DFT results

amorphous InGaZnO4 of low density (4.75 g/cm³), Zn atom (bonded to 4 O; 3.26 Å from the defect) at an O vacancy (charge 0; the missing O was bonded to 1 In and 2 Ga; nearest metals Ga at 1.5 Å, In at 1.9 Å, Ga at 2.7 Å, Zn at 3.2 Å and Zn at 3.3 Å) by HSE06 on r2SCAN geometries (remark: such values missed their lab check; a learned potential made the glass) -> C_Q(⁶⁷Zn) 22.7 MHz